First-principles data

crystal, space group, case, functional, bond length r(C–Nb) in the defect centre [Å]
monoclinic ZrO2, P21/c, "C on O's site next to Nb on Zr's site, charge -2, at a 4-fold site of O, C1 symmetry", PBEsol at r2SCAN's lattice, 2.010